Computed values

[r²SCAN+rVV10] bare m-HfO₂(1̄11) surface, surface Hf atom (bonded to 6 O, and to O of the adsorbate; 1.4 Å below the adsorbate-free surface's top heavy atom; one of 2 alike) beside the adsorbed product of the step CCTBA → CO* + C11H10Co2O5* (CCTBA dissociates at its Co-C bond), coverage 0.76 × 10¹⁴ cm⁻² (remark: the product may have lower forms): Hf-O bond length (min) = 2.07 angstrom, longest Hf-O bond distance = 2.13 angstrom, Hf(surface)-O(adsorbate) bond distance = 2.39 angstrom
[r²SCAN+rVV10 on rev-vdW-DF2 geometries] bare anatase TiO2(101), ordered monolayer of the thiol C11H25NS (R-SH → RS* + H*, R = 11-aminoundecyl, H* on a surface anion), 3.45 molecules per nm², 2 per cell (remark: not checked against measurements; protons moved, so the layer isn't quite the equation's product): ΔE_rxn per molecule (vs uncoated surface + gas, negative if favourable) = -1.75 eV
[harmonic transition-state theory on optB88-vdW//rev-vdW-DF2] N₂O* → N₂* + O* on Ru(0001) precovered with 1.3 cod nm⁻², 1.59 nm² cell, cod: 1,5-cyclooctadiene (remark: the same calculation in rev-vdW-DF2 missed its lab check on clean surfaces' barriers): log₁₀ of the forward rate constant kf (s⁻¹) at 200 °C = 12.4, log₁₀ of the forward rate constant kf (s⁻¹) at 300 °C = 12.6, log₁₀ of the forward rate constant kf (s⁻¹) at 400 °C = 12.7, log10 of the reverse rate coefficient in s⁻¹ per surface site at 300 °C, for unit coverages of the reacting species = -12.9, log10 γ (reaction probability per gas-phase collision with the surface, no blocking by the layer, 300 °C) = 0.0
[transition-state theory on PBEsol] a single Cr adatom at an A step (with a square microfacet) of Rh(111) (remark: the same calculation in r2SCAN+rVV10 missed its lab check on barriers): ledge-diffusion hop rate per path along the step bottom at 25 °C = 2900 s⁻¹, ledge-diffusion hop rate per path along the step bottom at 100 °C = 210000 s⁻¹, ledge-diffusion hop rate per path along the step bottom at 250 °C = 2.9e+07 s⁻¹, ledge-diffusion hop rate per path along the step bottom at 400 °C = 4.3e+08 s⁻¹
[HSE06 on r²SCAN geometries] amorphous In-Ga oxide (In:Ga = 1:2), Ga atom (bonded to 4 O; to 5 O without the defect; 3.21 Å from the defect) at interstitial H (charge -1; as H on metal; nearest metals Ga at 1.7 Å, In at 1.9 Å, Ga at 3.1 Å, Ga at 3.2 Å and In at 3.2 Å) (remark: such values missed their lab check; a learned potential made the glass; usually not the lowest form at this charge; includes a lasting rearrangement of the glass): ⁷¹Ga C_Q = -13.6 MHz
[G0W0@ωB97X-D3(BJ)//ωB97X-D3(BJ)] gaseous SiMe2F, name: fluorodimethylsilicon (remark: not checked against measurements): negative of the energy of occupied level 1 relative to vacuum, counted from the highest, degenerate levels grouped = 8.2 eV, negative of the energy of occupied level 2 relative to vacuum, counted from the highest, degenerate levels grouped = 11.3 eV, negative of the energy of occupied level 3 relative to vacuum, counted from the highest, degenerate levels grouped = 11.6 eV, negative of the energy of occupied level 4 relative to vacuum, counted from the highest, degenerate levels grouped = 13.8 eV, negative of the energy of occupied level 5 relative to vacuum, counted from the highest, degenerate levels grouped = 14.1 eV, negative of the energy of occupied level 6 relative to vacuum, counted from the highest, degenerate levels grouped = 14.2 eV
[HSE06 on r²SCAN+rVV10 geometries] sodium- and indium-codoped wurtzite ZnO, with 16.7% and 16.7% of cation sites occupied, respectively, 0 GPa, one Zn₃₂Na₈In₈O₄₈ quasirandom supercell, lowest of the unconstrained ferroelectric switching paths found, 48 formula units (remark: not checked against measurements): ferroelectric switching barrier = 43.2 meV per formula unit
[HSE06 on r²SCAN geometries] amorphous In-Ga-Zn-O (In:Ga:Zn = 4:1:1), In atom (bonded to 6 O at 2.09 to 2.52 Å), pristine, quenched model 5 (remark: such values missed their lab check, which had only other elements; a learned potential made the glass; the sign means little, as η is near 1): nuclear quadrupole interaction constant C_Q(¹¹⁵In) = -191 MHz
[LAK on r²SCAN geometries] amorphous In-Zn-O with In:Zn = 5:1, In atom (bonded to 6 O; 3.13 Å from the defect) at an O vacancy (charge +2; the missing O was bonded to 4 In; nearest metals In at 2.1 Å, In at 2.4 Å, In at 2.6 Å, In at 3.1 Å and In at 3.1 Å) (remark: such values missed their lab check, which had only other elements; a learned potential made the glass): nuclear quadrupole interaction constant C_Q(¹¹⁵In) = 211 MHz
[LC-ωPBE-D3(BJ)/SMD//B3LYP-D4] aqueous cleavage of the Si-P bond of SiF3-PH2 (a cluster model of phosphorus-doped silicon) by HF, explicit solvation by 3 further H2O, 1 mol dm⁻³ etchant, by an associative mechanism (remark: this method missed its lab check): G(INT3, adduct) − G(separated reactants) at 25 °C = -72.3 kJ/mol, G_TS4 − ΣG(isolated reactants) at 25 °C (cleavage of the Si–P bond and transfer of H) = -46.7 kJ/mol, Gibbs free energy of the product complex relative to the separated reactants at 25 °C = -82.9 kJ/mol
[DD-r²SCAN + one-dimensional multiphonon theory with HSE06 coupling] diamond cubic Si (Fd3̄m), Ge_Si-Au_Si, M_tot = 2 μ_B at q = +1, M_tot = 3 μ_B at q = 0 (remark: the spin is unsure; the carrier changes its orbital on the way; from an extrapolated curve; such values missed their lab check badly, and real capture can be far faster): hole capture cross section by direct multiphonon emission at room temperature for the defect in charge state 0 = 5.6e-15 cm²
[r²SCAN+rVV10] cation–anion codoped Pca2₁ Hf₀.₅Zr₀.₅O₂ (Al on 3.12% of cation sites, H on 1.56% of anion sites), fully relaxed, one Zr₁₆Hf₁₅AlO₆₃H special quasirandom structure (SQS), single-domain, x_1 along the long axis and x_3 along P, with P referenced to fluorite (remark: not checked against measurements): elastic constant C44 = 92 GPa, elastic constant C55 = 90 GPa, elastic constant C66 = 130 GPa